Simulation summary

YFeB₂O₆ (R3̄, No. 148) by HSE06 (remark: not the ground state) -> formation energy -2.69 eV/atom
CsRbAgSb (Ama2, No. 40), (001)-plane biaxial strain: -1.5% by r2SCAN -> longest distance from Ag to its first shell of neighbours 2.688 Å, strain normal to the (001) plane 0.826 %
MgCu₂SiSeTe₃ (Cm, No. 8), (001)-plane biaxial strain: +0.75% by PET-MAD-S 1.6 (machine-learned potential) (remark: without LO-TO splitting) -> highest zone-center phonon frequency 364 cm-1
Sr₃PbSe₄ (Pmmm, No. 47) by PBEsol -> volume 29.5 Å³/atom
ordered SnS₀.₂Se₀.₄Te₀.₄ (R3m, No. 160) by PBEsol -> lowest optical phonon at the zone centre (negative if imaginary) 13.55 cm⁻¹
ordered Sc₀.₆₂₅In₀.₃₇₅N (R3̄m, No. 166) by BEEF-vdW (remark: doubtful: it includes the strain energy of another functional's geometry) -> formation energy -1.02 eV/atom
ordered In₀.₂₅Al₀.₇₅P₀.₅As₀.₅ (Amm2, No. 38) by PBEsol -> volume 22.8 Å³/atom
Cd4BeSe2Te3 (Imm2) by HSE06 -> calculated smallest direct gap 1.489 eV
Mo2P3 (P-6m2) by r2SCAN+SOC -> volume 15.6 Å³/atom
LaTi₂TaO₈ (I4̄m2, No. 119) by r2SCAN -> lowest optical phonon at the zone centre (negative if imaginary) 92.90 cm⁻¹, mean lattice thermal conductivity at 300 K 2.776 W/(m K), lattice thermal conductivity along the c axis at 300 K 2.906 W/(m K), mean lattice thermal conductivity at 300 K with a single isotope of each element 2.777 W/(m K)
CaMgPd₂Si₂ (P3̄m1, No. 164) by HSE06 (remark: doubtful: it includes the strain energy of another functional's geometry) -> formation energy -0.74 eV/atom
Hg₆S₂Se₃Te (P3m1, No. 156) by r2SCAN -> density 7.704 g/cm³, mean distance to the nearest neighbour 2.637 Å, lattice constant a 4.354 Å, lattice constant c 21.43 Å, mean distance from the Hg site to its 4 nearest neighbours 2.673 Å
MgCd2ZnSe4 (R3m) by PBEsol (remark: without LO-TO splitting) -> highest zone-center phonon frequency 299 cm-1
MnPt2 (Immm) by PBEsol+SOC (remark: not the ground state) -> density of states within about 0.2 eV of the Fermi level 1.173 states/eV per atom, largest spin moment on one atom 3.482 μB, largest orbital moment on one atom, in size 0.076 μB
Si₂Sn (P4/nmm, No. 129) by LDA -> calculated band gap 0.00 eV
Cs₂PdTe₂ (Immm, No. 71) by PBEsol (remark: doubtful) -> static dielectric constant 10.8